Relaxed structures from a DFT study of Ni on In's site at the In core of the 90° Shockley partial in InP (F-43m)

They can include metastable forms and reference structures, such as a clean host or a free molecule. Learned potentials proposed many of the starting structures, and made any amorphous part.

The defect in the dipole's cell (In287NiP288, charge +2, net moment 1 μB), relaxed in r2SCAN:
576
Lattice="20.4103 -20.5032 0.021 22.9027 20.5032 -0.0398 0 0 16.707" pbc="T T T"
P 11.416 -10.68 0.023
P 21.135 -7.267 0.002
P 28.303 -7.255 0.001
In 23.545 -6.403 -0.001
In 30.703 -6.421 0.023
In 8.985 -6.345 0.015
P 30.784 -3.856 0.009
P 37.705 -3.925 -0.003
P 8.928 -3.767 0.016
In 3.996 -2.978 0.006
P 3.67 -0.426 0.003
In 8.464 0.476 0.01
In 14.938 0.656 0.002
P 36.889 2.934 -0.01
P 7.962 2.998 -0.008
In 17.326 3.893 -0.011
In 24.466 3.866 -0.017
P 17.403 6.429 0.002
P 24.586 6.421 -0.009
P 31.878 6.354 0.038
In 34.305 7.238 -0.007
In 19.81 7.274 -0.007
In 27.012 7.269 -0.002
P 12.651 9.808 -0.009
P 19.832 9.824 0.002
P 27.058 9.834 -0.007
In 15.046 10.639 0.032
In 22.232 10.692 -0.011
In 29.48 10.694 0.006
P 22.193 13.251 -0.017
P 29.47 13.267 -0.014
In 17.4 14.031 -0.006
In 24.6 14.108 -0.023
In 19.653 17.495 -0.035
In 31.862 3.774 0.111
P 15.012 13.184 0.087
In 33.19 -3.081 0.288
P 33.942 -0.611 0.902
P 36.017 -0.626 1.74
In 11.536 0.656 1.925
In 12.662 -6.336 2.036
P 12.725 -3.747 1.951
P 30.038 -0.494 2.005
P 22.899 -0.43 2.049
In 25.354 0.445 1.987
In 40.893 0.448 2.021
In 6.76 3.915 2.045
In 9.058 7.298 2.029
In 23.246 17.514 2.043
P 22.904 20.065 2.009
P 17.647 -17.508 2.082
In 20.059 -16.652 2.082
P 19.923 -14.098 2.088
P 27.085 -14.05 2.067
In 15.032 -13.273 2.096
In 22.328 -13.245 2.085
P 15.034 -10.689 2.091
P 22.289 -10.688 2.086
P 29.45 -10.668 2.075
In 31.857 -9.883 2.091
In 10.209 -9.785 2.114
In 17.462 -9.831 2.094
In 24.687 -9.825 2.084
P 17.51 -7.258 2.096
P 24.719 -7.268 2.085
P 31.848 -7.349 2.093
P 10.226 -7.194 2.104
In 19.94 -6.413 2.089
In 27.117 -6.415 2.084
P 27.22 -3.858 2.075
P 5.256 -3.809 2.104
P 20.083 -3.847 2.089
In 36.522 -3.138 2.1
In 15.225 -2.997 2.054
In 22.513 -2.975 2.077
In 29.619 -3.035 2.092
In 7.675 -2.908 2.126
P 15.727 -0.45 2.101
In 4.876 0.438 2.097
In 18.186 0.434 2.082
P 4.414 2.972 2.068
P 18.454 2.982 2.075
P 25.684 2.991 2.058
P 11.36 3.15 2.06
In 35.551 3.712 2.078
In 28.147 3.82 2.069
In 13.765 3.942 2.126
In 20.87 3.854 2.073
P 35.509 6.31 2.068
P 20.984 6.408 2.082
P 28.231 6.388 2.079
P 13.824 6.469 2.086
In 30.668 7.229 2.129
In 16.232 7.268 2.1
In 23.392 7.28 2.08
P 16.242 9.81 2.116
P 23.434 9.84 2.079
P 30.699 9.812 2.094
In 18.636 10.666 2.093
In 25.847 10.699 2.078
P 18.593 13.217 2.092
P 25.825 13.263 2.069
In 20.981 14.09 2.073
In 28.242 14.129 2.074
P 20.857 16.647 2.054
In 34.23 -6.531 2.222
P 7.367 -0.352 2.178
P 33.032 2.882 2.249
P 34.172 -3.994 2.41
In 32.347 0.415 2.646
P 12.334 -0.492 4.007
P 39.607 -0.431 4.047
In 28.809 0.427 4.038
In 37.115 0.428 3.988
In 11.599 -2.981 4.12
P 3.594 -0.443 4.13
P 26.413 -0.436 4.129
In 1.177 0.432 4.129
P 36.866 2.97 4.145
In 39.308 3.837 4.126
In 24.478 3.853 4.149
P 10.244 6.538 4.138
P 24.458 16.652 4.137
In 19.655 17.53 4.13
P 21.241 -17.524 4.175
In 23.634 -16.66 4.176
P 16.283 -14.104 4.18
P 23.512 -14.108 4.177
In 18.706 -13.251 4.177
In 25.899 -13.242 4.175
P 11.418 -10.692 4.193
P 18.678 -10.687 4.178
P 25.855 -10.694 4.175
In 28.247 -9.857 4.166
In 13.832 -9.785 4.175
In 21.093 -9.835 4.177
P 21.135 -7.273 4.175
P 28.248 -7.319 4.172
P 13.857 -7.195 4.158
In 30.661 -6.583 4.186
In 16.304 -6.376 4.18
In 23.543 -6.409 4.173
In 9.021 -6.274 4.197
P 30.641 -4.062 4.164
P 37.718 -3.896 4.201
P 16.412 -3.799 4.184
P 23.674 -3.849 4.167
P 9.046 -3.662 4.201
In 3.958 -2.99 4.178
In 18.884 -2.981 4.173
In 26.081 -2.985 4.161
P 19.269 -0.434 4.207
In 21.728 0.436 4.157
In 14.69 0.467 4.249
P 29.341 2.945 4.181
P 14.924 3.003 4.165
P 22.049 2.984 4.157
P 7.86 3.115 4.16
In 17.324 3.858 4.179
In 10.213 4.02 4.189
P 31.873 6.344 4.241
P 17.402 6.405 4.184
P 24.598 6.415 4.161
In 34.307 7.223 4.162
In 12.65 7.312 4.177
In 19.803 7.261 4.174
In 27.022 7.273 4.163
P 12.645 9.845 4.175
P 19.829 9.813 4.176
P 27.071 9.842 4.162
In 15.055 10.629 4.212
In 22.226 10.683 4.169
In 29.494 10.715 4.174
P 22.184 13.239 4.161
P 29.503 13.298 4.159
In 17.404 14.053 4.186
In 24.586 14.095 4.154
In 31.844 3.765 4.331
P 15.034 13.165 4.264
In 8.363 0.605 4.372
In 32.927 -3.118 4.488
P 32.246 -0.63 5.127
In 10.815 0.62 5.709
P 30.164 -0.628 5.946
P 36.141 -0.497 6.132
In 40.858 0.434 6.145
In 29.581 -3.123 6.239
In 25.307 0.458 6.242
P 11.425 3.061 6.189
In 28.108 3.848 6.242
P 13.832 6.441 6.246
In 9.045 7.324 6.237
P 25.803 13.237 6.241
In 20.983 14.1 6.246
In 28.215 14.091 6.241
P 20.851 16.659 6.223
In 23.24 17.525 6.223
P 22.903 20.079 6.188
P 17.619 -17.519 6.261
In 20.038 -16.665 6.267
P 19.912 -14.108 6.27
P 27.079 -14.057 6.28
In 22.32 -13.256 6.271
In 15.075 -13.225 6.271
P 15.049 -10.653 6.266
P 22.282 -10.697 6.268
P 29.445 -10.645 6.265
In 31.853 -9.857 6.288
In 10.211 -9.791 6.281
In 17.477 -9.815 6.264
In 24.68 -9.836 6.267
P 24.708 -7.28 6.264
P 31.849 -7.321 6.298
P 10.227 -7.202 6.279
P 17.519 -7.249 6.26
In 19.946 -6.406 6.262
In 27.108 -6.447 6.266
In 12.664 -6.333 6.275
P 5.204 -3.857 6.261
P 27.186 -3.893 6.26
P 20.084 -3.845 6.257
P 12.734 -3.743 6.291
In 22.512 -2.977 6.255
In 36.518 -3.045 6.274
In 7.609 -2.943 6.268
In 15.229 -2.93 6.302
P 6.998 -0.448 6.28
P 22.879 -0.431 6.258
In 4.632 0.423 6.279
In 18.083 0.436 6.317
P 4.374 2.977 6.257
P 18.47 2.975 6.264
P 25.658 3 6.251
In 20.88 3.844 6.253
In 35.647 3.838 6.276
In 6.73 3.901 6.269
In 13.805 3.899 6.263
P 20.99 6.402 6.258
P 28.218 6.407 6.261
P 35.56 6.398 6.252
In 16.231 7.266 6.277
In 23.396 7.267 6.251
In 30.653 7.252 6.305
P 16.244 9.809 6.299
P 23.429 9.826 6.254
P 30.694 9.826 6.269
In 18.64 10.659 6.266
In 25.842 10.677 6.251
P 18.602 13.209 6.265
In 34.242 -6.517 6.366
P 15.621 -0.386 6.435
P 33.222 2.939 6.428
P 34.198 -3.975 6.483
In 33.854 0.464 6.815
P 10.529 -0.467 8.008
P 26.613 -0.429 8.25
In 29.109 0.436 8.187
In 37.383 0.402 8.168
P 23.685 -3.839 8.343
In 26.093 -2.959 8.34
In 11.264 -2.924 8.274
P 39.779 -0.448 8.28
In 21.702 0.438 8.345
P 36.89 2.933 8.345
P 7.935 2.967 8.306
P 22.041 2.983 8.35
P 29.377 2.976 8.308
P 14.988 3.095 8.344
In 39.306 3.848 8.325
In 10.264 3.94 8.268
In 24.466 3.861 8.343
P 24.583 6.415 8.348
P 10.247 6.475 8.3
In 34.306 7.237 8.344
In 12.647 7.284 8.327
In 19.828 7.287 8.349
P 12.648 9.817 8.339
P 27.046 9.819 8.347
In 22.237 10.696 8.343
P 29.438 13.233 8.336
P 22.189 13.253 8.337
In 17.402 14.036 8.349
In 24.593 14.104 8.33
P 24.467 16.662 8.312
In 19.656 17.498 8.321
P 21.238 -17.526 8.362
In 23.631 -16.661 8.373
P 16.286 -14.095 8.362
P 23.52 -14.104 8.364
In 18.707 -13.244 8.36
In 25.903 -13.213 8.369
P 11.416 -10.681 8.374
P 18.677 -10.681 8.355
P 25.879 -10.662 8.36
In 13.836 -9.798 8.364
In 21.091 -9.829 8.355
In 28.274 -9.807 8.359
P 21.136 -7.267 8.351
P 28.303 -7.255 8.359
P 13.878 -7.217 8.357
In 8.946 -6.39 8.367
In 16.322 -6.397 8.357
In 23.545 -6.402 8.351
In 30.704 -6.422 8.376
P 30.785 -3.857 8.361
P 37.707 -3.921 8.352
P 8.854 -3.833 8.362
P 16.456 -3.835 8.359
In 3.972 -2.984 8.357
In 18.905 -2.99 8.355
P 3.599 -0.438 8.435
P 19.275 -0.447 8.38
In 1.157 0.426 8.363
In 8.16 0.393 8.366
In 17.362 3.907 8.353
P 17.434 6.446 8.359
P 31.878 6.352 8.39
In 27.008 7.258 8.353
P 19.841 9.836 8.356
In 15.045 10.646 8.386
In 29.467 10.669 8.36
P 15.013 13.191 8.441
In 31.861 3.773 8.462
In 33.192 -3.081 8.641
In 14.475 0.593 8.56
P 33.944 -0.611 9.253
In 11.948 0.649 9.772
P 36.019 -0.626 10.093
P 12.706 -3.66 10.341
In 25.369 0.446 10.339
P 11.415 3.098 10.343
P 17.644 -17.509 10.444
P 19.921 -14.098 10.448
P 27.103 -14.095 10.438
In 22.325 -13.244 10.449
P 15.034 -10.692 10.449
P 22.288 -10.687 10.442
P 29.451 -10.679 10.438
In 31.856 -9.884 10.443
In 17.463 -9.837 10.445
In 24.685 -9.822 10.445
P 17.517 -7.268 10.446
P 24.719 -7.266 10.439
P 31.847 -7.349 10.447
P 10.232 -7.195 10.449
In 19.944 -6.417 10.442
In 27.117 -6.414 10.44
In 12.653 -6.268 10.412
P 20.091 -3.855 10.442
P 27.221 -3.856 10.428
In 22.517 -2.976 10.43
In 29.62 -3.036 10.445
In 15.238 -2.931 10.423
P 30.039 -0.494 10.355
P 22.923 -0.433 10.401
In 40.887 0.447 10.397
P 4.431 2.967 10.431
P 18.462 2.973 10.447
P 25.688 2.992 10.417
In 35.549 3.712 10.431
In 20.866 3.849 10.441
In 28.15 3.821 10.425
In 6.801 3.857 10.394
In 13.772 3.989 10.377
P 35.507 6.31 10.422
P 20.986 6.405 10.44
P 28.232 6.387 10.435
P 13.837 6.511 10.43
In 9.069 7.284 10.398
In 16.244 7.286 10.441
In 23.391 7.277 10.437
P 23.43 9.836 10.435
P 30.702 9.81 10.448
In 18.642 10.674 10.445
In 25.843 10.693 10.433
P 18.596 13.224 10.447
P 25.815 13.256 10.422
In 20.983 14.093 10.429
In 28.231 14.115 10.425
P 20.857 16.648 10.412
In 23.246 17.513 10.405
P 22.896 20.063 10.414
In 20.055 -16.652 10.453
In 15.03 -13.275 10.451
In 10.214 -9.784 10.465
P 5.233 -3.823 10.451
In 36.523 -3.139 10.456
In 7.652 -2.938 10.482
In 4.864 0.43 10.509
In 18.139 0.426 10.49
In 30.67 7.228 10.484
P 16.249 9.825 10.468
In 34.229 -6.53 10.577
P 7.36 -0.383 10.643
P 15.724 -0.42 10.556
P 33.031 2.882 10.602
P 34.171 -3.993 10.765
In 32.348 0.415 10.997
P 11.722 -0.21 12.287
In 37.105 0.427 12.345
P 39.593 -0.435 12.41
In 28.816 0.428 12.39
P 21.265 -17.522 12.536
In 23.663 -16.663 12.539
P 16.28 -14.108 12.533
P 23.52 -14.111 12.535
In 18.701 -13.252 12.533
In 25.911 -13.255 12.528
P 11.417 -10.689 12.548
P 18.677 -10.691 12.531
P 25.86 -10.704 12.529
In 28.25 -9.862 12.524
In 13.827 -9.776 12.525
In 21.091 -9.837 12.53
P 21.138 -7.276 12.527
P 28.248 -7.323 12.528
P 13.856 -7.185 12.506
In 30.661 -6.585 12.541
In 16.311 -6.391 12.528
In 23.543 -6.407 12.525
In 9.019 -6.3 12.539
P 30.64 -4.063 12.518
P 16.425 -3.826 12.525
P 23.679 -3.849 12.519
P 9.031 -3.704 12.537
In 3.971 -2.997 12.538
In 18.891 -2.996 12.526
In 26.085 -2.983 12.514
In 11.511 -2.805 12.469
P 19.339 -0.459 12.545
P 26.424 -0.435 12.483
In 1.208 0.434 12.519
In 21.774 0.435 12.515
In 14.335 0.495 12.527
P 29.345 2.946 12.536
P 7.988 3.048 12.495
P 14.848 3.007 12.476
P 22.055 2.985 12.521
P 36.86 2.969 12.501
In 17.264 3.836 12.513
In 39.302 3.835 12.484
In 24.482 3.855 12.508
In 10.342 3.955 12.491
P 17.386 6.39 12.531
P 24.598 6.416 12.518
P 10.273 6.487 12.489
In 34.307 7.225 12.516
In 12.656 7.321 12.522
In 19.788 7.252 12.524
In 27.022 7.273 12.519
P 19.825 9.806 12.53
P 27.069 9.841 12.517
P 12.645 9.851 12.53
In 22.223 10.679 12.524
In 29.492 10.711 12.527
P 22.185 13.238 12.517
P 29.498 13.292 12.509
In 17.404 14.051 12.542
In 24.589 14.095 12.511
P 24.467 16.652 12.496
In 19.654 17.529 12.488
P 37.717 -3.897 12.557
P 3.639 -0.447 12.557
P 31.873 6.346 12.597
In 15.056 10.63 12.565
P 15.034 13.165 12.619
In 8.699 0.592 12.694
In 31.845 3.767 12.685
In 32.926 -3.119 12.843
P 32.246 -0.63 13.48
Ni 11.109 0.614 14.231
P 30.165 -0.629 14.301
P 36.132 -0.5 14.486
In 40.853 0.435 14.499
P 11.351 2.838 14.528
In 13.665 3.861 14.537
P 22.896 20.073 14.544
P 17.624 -17.517 14.613
In 20.044 -16.664 14.618
P 19.911 -14.107 14.623
P 27.109 -14.085 14.618
In 22.318 -13.254 14.621
In 15.072 -13.228 14.621
P 15.05 -10.658 14.609
P 22.28 -10.695 14.62
P 29.453 -10.664 14.616
In 31.856 -9.861 14.645
In 10.214 -9.786 14.638
In 17.478 -9.824 14.618
In 24.678 -9.832 14.612
P 17.525 -7.26 14.609
P 24.707 -7.278 14.616
P 10.23 -7.195 14.631
In 19.951 -6.416 14.615
In 27.107 -6.445 14.618
In 12.654 -6.299 14.604
P 20.095 -3.856 14.608
P 27.186 -3.892 14.614
P 5.244 -3.831 14.621
P 12.706 -3.699 14.588
In 29.581 -3.123 14.592
In 7.668 -2.963 14.613
In 15.214 -2.987 14.624
In 22.521 -2.982 14.609
In 36.515 -3.047 14.628
P 7.322 -0.414 14.629
P 15.604 -0.428 14.57
P 22.912 -0.438 14.615
In 4.851 0.434 14.615
In 18.113 0.429 14.58
In 25.33 0.459 14.6
P 4.45 2.975 14.599
P 18.431 2.974 14.604
P 25.667 3.002 14.606
In 20.858 3.843 14.601
In 35.643 3.838 14.631
In 6.821 3.867 14.599
In 28.114 3.852 14.597
P 13.801 6.408 14.599
P 20.98 6.4 14.61
P 28.221 6.412 14.615
P 35.557 6.398 14.606
In 16.204 7.24 14.616
In 9.073 7.301 14.577
In 23.391 7.269 14.605
P 23.432 9.829 14.609
P 30.696 9.833 14.623
In 18.63 10.646 14.617
In 25.846 10.686 14.606
P 18.599 13.198 14.619
P 25.82 13.25 14.597
In 20.98 14.094 14.601
In 28.237 14.109 14.597
P 20.854 16.654 14.578
In 23.245 17.521 14.579
P 31.848 -7.325 14.654
In 34.241 -6.52 14.722
In 30.656 7.258 14.661
P 16.234 9.788 14.651
P 34.195 -3.978 14.838
P 33.219 2.939 14.783
In 33.849 0.464 15.171
P 11.03 -0.252 16.354
In 29.112 0.436 16.544
In 37.375 0.402 16.518
In 11.344 -2.836 16.622
P 39.768 -0.452 16.627
P 26.617 -0.43 16.614
In 10.305 3.923 16.568
P 21.26 -17.524 16.7
In 23.657 -16.664 16.701
P 16.284 -14.094 16.713
P 23.526 -14.106 16.704
In 18.705 -13.243 16.713
In 25.906 -13.209 16.687
P 18.675 -10.68 16.711
P 25.879 -10.659 16.699
In 13.838 -9.805 16.703
In 21.091 -9.83 16.708
In 28.275 -9.807 16.7
P 13.881 -7.226 16.673
In 16.325 -6.409 16.699
P 16.458 -3.842 16.69
P 23.686 -3.84 16.701
In 18.912 -2.998 16.696
In 26.094 -2.959 16.695
P 19.276 -0.45 16.676
In 1.205 0.429 16.676
In 21.711 0.438 16.677
P 22.038 2.984 16.69
P 29.379 2.976 16.663
P 14.874 3.14 16.683
In 39.305 3.849 16.674
P 10.259 6.457 16.657
In 12.65 7.275 16.685
P 24.486 16.668 16.666
